Simulation summary

Calculations on EuF2 (Pnma) with r2SCAN, from the elastic constants yield a polycrystalline longitudinal sound velocity of 3.98 km s⁻¹, a polycrystalline transverse sound velocity of 1.95 km s⁻¹ and a θ_D from the elastic constants C_ij of 265 K. As measured, EuF2 (fluorite, Fm-3m) has a longitudinal speed of sound of 4.085 km/s (300 K, Hill average, ultrasonic pulse), a transverse speed of sound of 2.208 km/s (300 K, Hill average, ultrasonic pulse) and a Debye temperature of 287.4 K (300 K, from elastic constants, from room-temperature elastic constants). Calculations on ZrO2 (zirconia) (#11) with r2SCAN, from the elastic constants yield a polycrystalline longitudinal sound velocity of 5.64 km s⁻¹, a polycrystalline transverse sound velocity of 3.23 km s⁻¹ and a θ_D from the elastic constants C_ij of 446 K. As measured, ZrO2 (phase not stated) has a longitudinal speed of sound of 7020 m/s (ceramic, sample density 5.70 g/cm3) and a transverse speed of sound of 3660 m/s (ceramic, sample density 5.70 g/cm3).